lone O ad-atom on Ag(110) by transition-state theory on r²SCAN+rVV10 (remark: this method missed its lab check on barriers; only a scale, as the barrier is under 3 kT) → jump rate per path along the easiest diffusion direction at 400 °C 1.8e+11 s⁻¹
a single Co adatom on Pt(100) by transition-state theory on r²SCAN+rVV10 (remark: this method missed its lab check on barriers) → jump rate per path along the easiest diffusion direction at 25 °C 9e-06 s⁻¹, jump rate per path along the easiest diffusion direction at 100 °C 0.033 s⁻¹, jump rate per path along the easiest diffusion direction at 250 °C 370 s⁻¹, jump rate per path along the easiest diffusion direction at 400 °C 67000 s⁻¹
isolated Al adatom on Ti(0001) under 1.5% biaxial compressive strain by transition-state theory on PBEsol (remark: not checked against measurements; the program warned about an electronic state; only a scale, as the barrier is under 3 kT) → jump rate per path along the easiest diffusion direction at 25 °C 1.2e+12 s⁻¹, jump rate per path along the easiest diffusion direction at 100 °C 1.5e+12 s⁻¹, jump rate per path along the easiest diffusion direction at 250 °C 2e+12 s⁻¹, jump rate per path along the easiest diffusion direction at 400 °C 2.3e+12 s⁻¹
one gold atom adsorbed on a 1T-phase HfS2 monolayer by transition-state theory on rev-vdW-DF2 with r²SCAN+rVV10's prefactor (remark: the same calculation in r2SCAN+rVV10 missed its lab check on barriers; only a scale, as the barrier is under 3 kT) → jump rate per path along the easiest diffusion direction at 250 °C 1.9e+11 s⁻¹, jump rate per path along the easiest diffusion direction at 400 °C 3.7e+11 s⁻¹
a single Sn adatom on monolayer h-BN by transition-state theory on r²SCAN+rVV10 (remark: this method missed its lab check on barriers) → jump rate per path along the easiest diffusion direction at 25 °C 9.8e+08 s⁻¹, jump rate per path along the easiest diffusion direction at 100 °C 4.9e+09 s⁻¹, jump rate per path along the easiest diffusion direction at 250 °C 3e+10 s⁻¹, jump rate per path along the easiest diffusion direction at 400 °C 8.4e+10 s⁻¹
single Al adatom on single-layer WSe2 with its in-plane lattice constant expanded by 1.5% in both directions by transition-state theory on rev-vdW-DF2 with r²SCAN+rVV10's prefactor (remark: the same calculation in r2SCAN+rVV10 missed its lab check on barriers; the program warned about an electronic state) → jump rate per path along the easiest diffusion direction at 25 °C 1.4e+10 s⁻¹, jump rate per path along the easiest diffusion direction at 100 °C 5.4e+10 s⁻¹, jump rate per path along the easiest diffusion direction at 250 °C 2.5e+11 s⁻¹, jump rate per path along the easiest diffusion direction at 400 °C 5.9e+11 s⁻¹
a single Co adatom on Ta(110) with Zr in a quarter of its top layer by transition-state theory on r²SCAN+rVV10 (remark: not checked against measurements; functionals disagree on its spin; the slab's magnetism may be an artefact; the added element's arrangement is assumed) → jump rate per path along the easiest diffusion direction at 25 °C 3.2e-05 s⁻¹, jump rate per path along the easiest diffusion direction at 100 °C 0.088 s⁻¹, jump rate per path along the easiest diffusion direction at 250 °C 730 s⁻¹, jump rate per path along the easiest diffusion direction at 400 °C 110000 s⁻¹
single Pt adatom on 3% biaxially tensile-strained Cu(100) by transition-state theory on PBEsol with r²SCAN+rVV10's prefactor (remark: not checked against measurements) → jump rate per path along the easiest diffusion direction at 25 °C 3.7e-07 s⁻¹, jump rate per path along the easiest diffusion direction at 100 °C 0.0023 s⁻¹, jump rate per path along the easiest diffusion direction at 250 °C 47 s⁻¹, jump rate per path along the easiest diffusion direction at 400 °C 12000 s⁻¹
lone O ad-atom on Rh(100) by transition-state theory on r²SCAN+rVV10 (remark: this method missed its lab check on barriers; the program warned about an electronic state) → jump rate per path along the easiest diffusion direction at 25 °C 7.8e+07 s⁻¹, jump rate per path along the easiest diffusion direction at 100 °C 6.3e+08 s⁻¹, jump rate per path along the easiest diffusion direction at 250 °C 6.6e+09 s⁻¹, jump rate per path along the easiest diffusion direction at 400 °C 2.4e+10 s⁻¹
lone B ad-atom on Re(0001) by transition-state theory on PBEsol with r²SCAN+rVV10's prefactor (remark: the same calculation in r2SCAN+rVV10 missed its lab check on barriers) → jump rate per path along the easiest diffusion direction at 25 °C 70000 s⁻¹, jump rate per path along the easiest diffusion direction at 100 °C 3e+06 s⁻¹, jump rate per path along the easiest diffusion direction at 250 °C 2.2e+08 s⁻¹, jump rate per path along the easiest diffusion direction at 400 °C 2.3e+09 s⁻¹
single Au adatom on 1.5% biaxially tensile-strained Ni(111) by transition-state theory on RPBE (remark: not checked against measurements; only a scale, as the barrier is under 3 kT) → jump rate per path along the easiest diffusion direction at 100 °C 7.5e+10 s⁻¹, jump rate per path along the easiest diffusion direction at 250 °C 1.6e+11 s⁻¹, jump rate per path along the easiest diffusion direction at 400 °C 2.4e+11 s⁻¹
a single P adatom on Os(0001) by transition-state theory on r²SCAN+rVV10 (remark: this method missed its lab check on barriers) → jump rate per path along the easiest diffusion direction at 25 °C 2600 s⁻¹, jump rate per path along the easiest diffusion direction at 100 °C 200000 s⁻¹, jump rate per path along the easiest diffusion direction at 250 °C 2.8e+07 s⁻¹, jump rate per path along the easiest diffusion direction at 400 °C 4.4e+08 s⁻¹
a single Co adatom on monolayer WS2 under 1.5% of biaxial tension by transition-state theory on HSE06//r²SCAN+rVV10 with r²SCAN+rVV10's prefactor (remark: the same calculation in r2SCAN+rVV10 missed its lab check on barriers) → jump rate per path along the easiest diffusion direction at 25 °C 28 s⁻¹, jump rate per path along the easiest diffusion direction at 100 °C 5000 s⁻¹, jump rate per path along the easiest diffusion direction at 250 °C 1.8e+06 s⁻¹, jump rate per path along the easiest diffusion direction at 400 °C 4.9e+07 s⁻¹
lone Pt ad-atom on Al(100) by transition-state theory on r²SCAN+rVV10 (remark: this method missed its lab check on barriers; the adatom is partly embedded, or the surface buckles under it) → jump rate per path along the easiest diffusion direction at 25 °C 1e-26 s⁻¹, jump rate per path along the easiest diffusion direction at 100 °C 5.8e-19 s⁻¹, jump rate per path along the easiest diffusion direction at 250 °C 4e-10 s⁻¹, jump rate per path along the easiest diffusion direction at 400 °C 3.2e-05 s⁻¹
single Au adatom on 1.5% biaxially tensile-strained Ru(0001) by transition-state theory on r²SCAN+rVV10 (remark: not checked against measurements; the program warned about an electronic state; only a scale, as the barrier is under 3 kT) → jump rate per path along the easiest diffusion direction at 250 °C 7.8e+10 s⁻¹, jump rate per path along the easiest diffusion direction at 400 °C 1.4e+11 s⁻¹
lone H ad-atom on Ir(110) by transition-state theory on RPBE with PBEsol's prefactor (remark: the same calculation in r2SCAN+rVV10 missed its lab check on barriers) → jump rate per path along the easiest diffusion direction at 25 °C 1.4e+11 s⁻¹, jump rate per path along the easiest diffusion direction at 100 °C 3.7e+11 s⁻¹
single Mn atom adsorbed on clean orthorhombic NiSi(010) (Pnma axes, b shortest) by transition-state theory on RPBE with r²SCAN+rVV10's prefactor (remark: the same calculation in r2SCAN+rVV10 missed its lab check on barriers; the thin slab distorts; the surface is metastable, as it has a lower form) → jump rate per path along the easiest diffusion direction at 25 °C 0.16 s⁻¹, jump rate per path along the easiest diffusion direction at 100 °C 80 s⁻¹, jump rate per path along the easiest diffusion direction at 250 °C 94000 s⁻¹, jump rate per path along the easiest diffusion direction at 400 °C 4.7e+06 s⁻¹
Bi_1 on clean GaN(10-10) by transition-state theory on PBEsol with r²SCAN+rVV10's prefactor (remark: the same calculation in r2SCAN+rVV10 missed its lab check on barriers) → jump rate per path along the easiest diffusion direction at 25 °C 23 s⁻¹, jump rate per path along the easiest diffusion direction at 100 °C 3600 s⁻¹, jump rate per path along the easiest diffusion direction at 250 °C 1.1e+06 s⁻¹, jump rate per path along the easiest diffusion direction at 400 °C 2.7e+07 s⁻¹
a single Nb adatom on monolayer MoSe2 by transition-state theory on r²SCAN+rVV10 (remark: this method missed its lab check on barriers) → jump rate per path along the easiest diffusion direction at 25 °C 1100 s⁻¹, jump rate per path along the easiest diffusion direction at 100 °C 110000 s⁻¹, jump rate per path along the easiest diffusion direction at 250 °C 1.8e+07 s⁻¹, jump rate per path along the easiest diffusion direction at 400 °C 3.2e+08 s⁻¹
lone Ga ad-atom on Au(100) by transition-state theory on PBEsol with r²SCAN+rVV10's prefactor (remark: the same calculation in r2SCAN+rVV10 missed its lab check on barriers) → jump rate per path along the easiest diffusion direction at 25 °C 75 s⁻¹, jump rate per path along the easiest diffusion direction at 100 °C 11000 s⁻¹, jump rate per path along the easiest diffusion direction at 250 °C 3.2e+06 s⁻¹, jump rate per path along the easiest diffusion direction at 400 °C 7.3e+07 s⁻¹
Ag/β-Si3N4(0001) (single adatom, clean surface) by transition-state theory on PBEsol (remark: the same calculation in r2SCAN+rVV10 missed its lab check on barriers; it lies within the top layers, so is no ordinary adatom; the surface is metastable, as it has a lower form; the prefactor is assumed, and may be tenfold off) → jump rate per path along the easiest diffusion direction at 25 °C 0.011 s⁻¹, jump rate per path along the easiest diffusion direction at 100 °C 13 s⁻¹, jump rate per path along the easiest diffusion direction at 250 °C 42000 s⁻¹, jump rate per path along the easiest diffusion direction at 400 °C 4.1e+06 s⁻¹
single Pb adatom on clean α-Al2O3(0001) by transition-state theory on PBEsol with r²SCAN+rVV10's prefactor (remark: the same calculation in r2SCAN+rVV10 missed its lab check on barriers) → jump rate per path along the easiest diffusion direction at 25 °C 1.6e+07 s⁻¹, jump rate per path along the easiest diffusion direction at 100 °C 1.4e+08 s⁻¹, jump rate per path along the easiest diffusion direction at 250 °C 1.8e+09 s⁻¹, jump rate per path along the easiest diffusion direction at 400 °C 7.3e+09 s⁻¹
lone F ad-atom on Mo(100) by transition-state theory on r²SCAN+rVV10 with PBEsol's prefactor (remark: this method missed its lab check on barriers; the slab's magnetism may be an artefact) → jump rate per path along the easiest diffusion direction at 25 °C 7.8e+09 s⁻¹, jump rate per path along the easiest diffusion direction at 100 °C 3.1e+10 s⁻¹, jump rate per path along the easiest diffusion direction at 250 °C 1.5e+11 s⁻¹
lone Fe ad-atom on W(211) by transition-state theory on r²SCAN+rVV10 with PBEsol's prefactor (remark: this method missed its lab check on barriers; the slab's magnetism may be an artefact) → jump rate per path along the easiest diffusion direction at 25 °C 540 s⁻¹, jump rate per path along the easiest diffusion direction at 100 °C 49000 s⁻¹, jump rate per path along the easiest diffusion direction at 250 °C 8.4e+06 s⁻¹, jump rate per path along the easiest diffusion direction at 400 °C 1.5e+08 s⁻¹
Zr_1 on clean TaC(100) by transition-state theory on r²SCAN+rVV10 (remark: this method missed its lab check on barriers) → jump rate per path along the easiest diffusion direction at 25 °C 7e+08 s⁻¹, jump rate per path along the easiest diffusion direction at 100 °C 3.1e+09 s⁻¹, jump rate per path along the easiest diffusion direction at 250 °C 1.7e+10 s⁻¹, jump rate per path along the easiest diffusion direction at 400 °C 4.3e+10 s⁻¹
one titanium atom adsorbed on a 1T-phase ZrS2 monolayer by transition-state theory on PBEsol with r²SCAN+rVV10's prefactor (remark: the same calculation in r2SCAN+rVV10 missed its lab check on barriers; assumes that the spin changes freely along the path) → jump rate per path along the easiest diffusion direction at 25 °C 2e-08 s⁻¹, jump rate per path along the easiest diffusion direction at 100 °C 0.00027 s⁻¹, jump rate per path along the easiest diffusion direction at 250 °C 14 s⁻¹, jump rate per path along the easiest diffusion direction at 400 °C 5600 s⁻¹
a single Mg adatom on bare AlN(10-10) by transition-state theory on rev-vdW-DF2 with r²SCAN+rVV10's prefactor (remark: the same calculation in r2SCAN+rVV10 missed its lab check on barriers) → jump rate per path along the easiest diffusion direction at 25 °C 4.3e+09 s⁻¹, jump rate per path along the easiest diffusion direction at 100 °C 1.7e+10 s⁻¹, jump rate per path along the easiest diffusion direction at 250 °C 7.9e+10 s⁻¹, jump rate per path along the easiest diffusion direction at 400 °C 1.9e+11 s⁻¹
a single Au adatom on bare monoclinic HfO2(-111) by transition-state theory on PBEsol with r²SCAN+rVV10's prefactor (remark: the same calculation in r2SCAN+rVV10 missed its lab check on barriers) → jump rate per path along the easiest diffusion direction at 25 °C 3.5e+06 s⁻¹, jump rate per path along the easiest diffusion direction at 100 °C 5e+07 s⁻¹, jump rate per path along the easiest diffusion direction at 250 °C 1e+09 s⁻¹, jump rate per path along the easiest diffusion direction at 400 °C 5.6e+09 s⁻¹
Ga/β-Mo2N(001) (single adatom, clean surface) by transition-state theory on RPBE with rev-vdW-DF2's prefactor (remark: the same calculation in r2SCAN+rVV10 missed its lab check on barriers) → jump rate per path along the easiest diffusion direction at 25 °C 36 s⁻¹, jump rate per path along the easiest diffusion direction at 100 °C 6300 s⁻¹, jump rate per path along the easiest diffusion direction at 250 °C 2.3e+06 s⁻¹, jump rate per path along the easiest diffusion direction at 400 °C 6.1e+07 s⁻¹
a single Ru adatom on Co(0001) with Ni in a quarter of its top layer by transition-state theory on r²SCAN+rVV10 with RPBE's prefactor (remark: not checked against measurements; the added element's arrangement is assumed) → jump rate per path along the easiest diffusion direction at 25 °C 5.6e+09 s⁻¹, jump rate per path along the easiest diffusion direction at 100 °C 1.8e+10 s⁻¹, jump rate per path along the easiest diffusion direction at 250 °C 6.7e+10 s⁻¹
isolated Pd adatom on siloxane-terminated α-quartz SiO2(0001) by transition-state theory on HSE06//r²SCAN+rVV10 with r²SCAN+rVV10's prefactor (remark: the same calculation in r2SCAN+rVV10 missed its lab check on barriers; only a scale, as the barrier is under 3 kT) → jump rate per path along the easiest diffusion direction at 25 °C 2.8e+11 s⁻¹, jump rate per path along the easiest diffusion direction at 100 °C 3.7e+11 s⁻¹, jump rate per path along the easiest diffusion direction at 250 °C 5e+11 s⁻¹, jump rate per path along the easiest diffusion direction at 400 °C 6e+11 s⁻¹
isolated Re adatom on Cl-covered Si(111) (Cl bound 1:1 to the top-layer Si atoms) by transition-state theory on r²SCAN+rVV10 (remark: this method missed its lab check on barriers; it has partly or wholly broken a bond of the surface; assumes that the spin changes freely along the path) → jump rate per path along the easiest diffusion direction at 25 °C 0.014 s⁻¹, jump rate per path along the easiest diffusion direction at 100 °C 11 s⁻¹, jump rate per path along the easiest diffusion direction at 250 °C 23000 s⁻¹, jump rate per path along the easiest diffusion direction at 400 °C 1.6e+06 s⁻¹